Simulation summary

- sodium yttrium sulfide (0001) (R-3m)/BaMg2As2(0001) (P-3m1) interface: r²SCAN+rVV10 with HSE06 band edges VBO (NaYS2 − BaMg2As2) -1.13 eV, CBO (NaYS2 − BaMg2As2) 0.480 eV